DFT results

Compound, Space group, System, Method, Theoretical gap between filled and empty levels [eV]
AgHg₂InS₄, #121, "Zn-on-Hg substitution (ZnHg), sublattice concentration 1/8", rev-vdW-DF2, 0.036